crystal & space group & case & functional & remark & result & measured \\
\hline
vacuum-separated Hf$_{0.5}$Zr$_{0.5}$O$_{2}$ (001) slab containing 6 cation planes and constructed from the tetragonal structure (space group P42/nmc) & - & indexed on a 3.6 × 3.6 × 5.2 Å cell, Hf and Zr in alternate planes, bare & PBEsol on r²SCAN+rVV10 geometries & not checked against measurements; it may have no barrier to the lower form; only metastable & surface energy (mean of both faces) 1.40 J/m2; E$_{rel}$ (reference: bulk monoclinic P21/c) 478.6 meV per cation; absolute vacuum-level difference between the two surfaces 0.00 eV & - \\
free-standing (111) slab of nonpolar orthorhombic (Pbcn) HfO$_{2}$ with 5 cation layers & - & indexed on a 4.9 × 5.7 × 5.2 Å cell, at +3% biaxial strain, bare & one-shot HSE06 on r²SCAN+rVV10 orbitals and geometries & not checked against measurements; it may have no barrier to the lower form; only metastable & surface energy (mean of both faces, relative to the equally strained crystal) 1.33 J/m2; ΔE vs. unstrained bulk m-phase (P21/c) 553.9 meV per cation & - \\
a free-standing (101) film of 6 cation layers cut from tetragonal (P42/nmc) ZrO2 & - & indexed on a 3.6 × 3.6 × 5.2 Å cell, with 2 H2O taken up on each face per 45 Å² cell & r²SCAN+rVV10 & this method missed its lab check & surface energy (mean of both faces, relative to the crystal and free H2O at 0 K) 0.43 J/m2; ΔE$_{ads}$ per H$_{2}$O vs. the bare slab (exothermic if negative) -1.464 eV & - \\
Co & P6$_{3}$/mmc & (3$\bar{1}$$\bar{2}$0)-oriented surface, unreconstructed, terrace ending in a close pair of planes, vicinal to (10-10), lowest-energy edge termination in PBEsol, whose least coordinated atom is Co with 7 neighbours & GGA-PBEsol & not checked against measurements & surface energy 2.94 J/m2 & Co (Fm-3m): mean surface energy = 1.95 J/m² (solid-vapour, near melting point) \\